Computed values

We ran PET-OMat-S (machine-learned potential) on ZnAu2GeTe4 [I-4, #82] and found that its V/N is 31.0 A^3/atom. We ran PET-OMAD-S+D3(BJ) (machine-learned potential) on Ag2HfBr4Cl2 [C2/m] and found that its V/N is 25.1 A^3/atom.